First-principles data

r2SCAN+rVV10 gives Cu2 supported on 4H-SiC(0001) with one H bonded to every surface Si atom (lowest heaped or upright form) a shortest Cu-Cu internuclear distance in the cluster of 2.22 Å, a nearest-neighbor distance to a surface H atom of 1.78 Å, a net Bader charge of the cluster of 0.01 e, a net spin magnetization of the cluster by Hirshfeld partitioning of 0.0 Bohr magnetons and an energy to detach the cluster from the support with its shape held frozen (positive if bound) of 1.04 eV. r2SCAN+rVV10 gives the Cu_n cluster (n = 2) on Si$_{0.5}$Ge$_{0.5}$(100)-(2×1) precovered with one H per dimerized surface atom (lowest flat-lying form) a shortest Cu-Cu internuclear distance in the cluster of 2.28 Å, a nearest-neighbor distance to a surface H atom of 1.75 Å, a net Bader charge of the cluster of -0.05 e, a net spin magnetization of the cluster by Hirshfeld partitioning of 0.0 Bohr magnetons and an energy to detach the cluster from the support with its shape held frozen (positive if bound) of 2.86 eV. r2SCAN+rVV10 gives a 4-atom Cu cluster on β-Si3N4(0001) with 6.0 Si-H and 6.0 NH per nm² (lowest flat-lying form) (remark: the flat form isn't level) a shortest Cu-Cu internuclear distance in the cluster of 2.27 Å, a nearest-neighbor distance to a surface H atom of 1.70 Å, a net Bader charge of the cluster of 0.04 e, a net spin magnetization of the cluster by Hirshfeld partitioning of 0.0 Bohr magnetons and an energy to detach the cluster from the support with its shape held frozen (positive if bound) of 1.88 eV. r2SCAN+rVV10 predicts that a 4-atom Cu cluster on bare CoSi2(111), ending in a Si-Co-Si trilayer (lowest heaped or upright form) has a shortest Cu-Cu internuclear distance in the cluster of 2.30 Å, a nearest-neighbor distance to a surface Si atom of 2.36 Å, a net Bader charge of the cluster of 0.03 e, a net spin magnetization of the cluster by Hirshfeld partitioning of 0.0 Bohr magnetons and an energy to detach the cluster from the support with its shape held frozen (positive if bound) of 9.04 eV.